First-principles data

We ran r2SCAN+rVV10 on pyridine adsorbed on bare θ-TaN(0001), ending in Ta (not dissociated, surface concentration 1.12E14 cm-2) (remark: the surface is metastable, as it has a lower form) and found that its minimum C-Ta distance between adsorbate C and surface Ta is 2.37 angstrom, its minimum N-Ta distance between adsorbate N and surface Ta is 2.12 angstrom, its largest change in d(C–C) from the free to the adsorbed molecule is 0.158 angstrom and its largest Δd(C-N) on adsorption is 0.153 angstrom.